Calculated properties

Calculations on the surface reaction CCCHCC(ads) → CCCCC(ads) + H(ads) on Al/Co-terminated CoAl(110) initially covered with 3.3 I adatoms per nm² (in-plane cell area 0.91 nm²) with optB88-vdW//rev-vdW-DF2 (remark: not checked against measurements) yield a ΔE_rxn (species adsorbed separately) of 0.67 eV.
Calculations on the etch step CCl4(g) → CCl3 (near the surface, with no covalent bond to it) + Cl (on 1 Sn), where the CCl3 is held as a cation (CCl4 breaking its C-Cl bond) on pristine (110) facet of rutile-phase SnO2 (simulation cell of 1.29 nm²) with r²SCAN+rVV10 (remark: not checked against measurements; sensitive to the slab's thickness; the product is barely a minimum) yield a product energy relative to the separated reactants of -0.58 eV.